DFT results

r2SCAN gives HfZrPtCu (space group Amm2) a g(EF) of 0.70 per eV per atom. r2SCAN gives Pu2Mo3Si4 (space group P21/c) a g(EF) of 0.79 per eV per atom. r2SCAN predicts that W4Mo3 (space group I4/mmm) has a g(EF) of 0.48 per eV per atom. r2SCAN gives Mg4Ir2B3 (space group C2/m) a g(EF) of 0.27 per eV per atom. r2SCAN predicts that LaY2Sn (space group Cmcm) has a g(EF) of 0.80 per eV per atom. r2SCAN+rVV10 predicts that PtIr2Te6 (space group C2/m) has a g(EF) of 0.32 per eV per atom. r2SCAN gives SrLa2Mg (space group P4mm) a g(EF) of 1.04 per eV per atom. r2SCAN predicts that Y2Pd5Zn5 (space group Pmmm) has a g(EF) of 0.44 per eV per atom. r2SCAN gives AgSn (space group Cmcm) a g(EF) of 0.35 per eV per atom. r2SCAN gives ScMnP (space group Pnma) a g(EF) of 0.26 per eV per atom. r2SCAN predicts that CoPdSe4 (space group P21/c) has a g(EF) of 0.46 per eV per atom. r2SCAN gives NiCu4Al5 (space group C2/m) a g(EF) of 0.23 per eV per atom.